Calculated properties

According to r2SCAN, Ag₄Zn₈In [Pmm2, orthorhombic] has a nearest-neighbour Zn–Zn distance of 2.63 Å, an Ag–Zn nearest-neighbor distance of 2.71 Å and a Zn–In nearest-neighbor distance of 2.79 Å.